Calculated properties

At the DFT-r2SCAN level, C₃Cr₂Tb₂ [C2/m] shows a max. spin moment in a sphere (excl. 4f moments) of 0.77 Bohr magnetons. At the DFT-r2SCAN level, Tm3Mn3Ga2Si [P-62m] shows a max. spin moment in a sphere (excl. 4f moments) of 3.79 Bohr magnetons. At the DFT-r2SCAN level, Sm6Co2Ga [Immm] shows a max. spin moment in a sphere (excl. 4f moments) of 1.07 Bohr magnetons. According to DFT-r2SCAN, Dy₃GaNiS₇ [P6₃] has a max. spin moment in a sphere (excl. 4f moments) of 1.36 Bohr magnetons, a mean spin-splitting energy over the uppermost 1 eV of the occupied bands of 0.025 eV, a mean spin-splitting energy over the first 1 eV of the unoccupied bands of 0.012 eV and an altermagnetic stabilisation energy, min E_other − min E_AM of -0.1 meV per magnetic atom. According to DFT-r2SCAN, PrFe4Sb12 [Im-3] has a max. spin moment in a sphere (excl. 4f moments) of 1.23 Bohr magnetons and an altermagnetic stabilisation energy, min E_other − min E_AM of -17 meV per magnetic atom. According to r²SCAN+U, Dy₂O₅V [P2₁/c] has a max. spin moment in a sphere (excl. 4f moments) of 0.71 Bohr magnetons and an altermagnetic stabilisation energy, min E_other − min E_AM of -1.6 meV per magnetic atom. According to DFT-r2SCAN, B₂Er₃Ni₁₃ [P6/mmm] has a max. spin moment in a sphere (excl. 4f moments) of 0.50 Bohr magnetons. At the DFT-r2SCAN level, Er₂Fe₃Si₅ [P4/mnc] shows a max. spin moment in a sphere (excl. 4f moments) of 0.80 Bohr magnetons, a mean spin-splitting energy over the uppermost 1 eV of the occupied bands of 0.019 eV, a mean spin-splitting energy over the first 1 eV of the unoccupied bands of 0.032 eV, a largest transport spin polarization of 18 % and an altermagnetic stabilisation energy, min E_other − min E_AM of 0.9 meV per magnetic atom. According to r²SCAN+U, BaCoHo₂O₅ [Pnma] has a max. spin moment in a sphere (excl. 4f moments) of 2.49 Bohr magnetons and an altermagnetic stabilisation energy, min E_other − min E_AM of -0.9 meV per magnetic atom. According to DFT-r2SCAN, Co₃Dy₂Si₅ [C2/c] has a max. spin moment in a sphere (excl. 4f moments) of 0.63 Bohr magnetons. At the DFT-r2SCAN level, AlFeS₇Tb₃ [P6₃] shows a max. spin moment in a sphere (excl. 4f moments) of 3.33 Bohr magnetons, a mean spin-splitting energy over the uppermost 1 eV of the occupied bands of 0.018 eV and a mean spin-splitting energy over the first 1 eV of the unoccupied bands of 0.008 eV. At the DFT-r2SCAN level, CFe₂Si₂Tm₂ [C2/m] shows a max. spin moment in a sphere (excl. 4f moments) of 1.31 Bohr magnetons. According to r²SCAN+U, ErFeO₃ [Pnma] has a max. spin moment in a sphere (excl. 4f moments) of 3.93 Bohr magnetons, a mean spin-splitting energy over the uppermost 1 eV of the occupied bands of 0.021 eV, a mean spin-splitting energy over the first 1 eV of the unoccupied bands of 0.006 eV and an altermagnetic stabilisation energy, min E_other − min E_AM of 27 meV per magnetic atom. According to DFT-r2SCAN, CoGaHo [Pnma] has a max. spin moment in a sphere (excl. 4f moments) of 1.40 Bohr magnetons, a mean spin-splitting energy over the uppermost 1 eV of the occupied bands of 0.044 eV, a mean spin-splitting energy over the first 1 eV of the unoccupied bands of 0.063 eV, a largest transport spin polarization of 17 % and an altermagnetic stabilisation energy, min E_other − min E_AM of 19 meV per magnetic atom. According to DFT-r2SCAN, DyFe2SiC [Cmcm] has a max. spin moment in a sphere (excl. 4f moments) of 1.83 Bohr magnetons and an altermagnetic stabilisation energy, min E_other − min E_AM of -119 meV per magnetic atom. According to DFT-r2SCAN, Al₈ErMn₄ [I4/mmm] has a max. spin moment in a sphere (excl. 4f moments) of 2.71 Bohr magnetons and an altermagnetic stabilisation energy, min E_other − min E_AM of -70 meV per magnetic atom.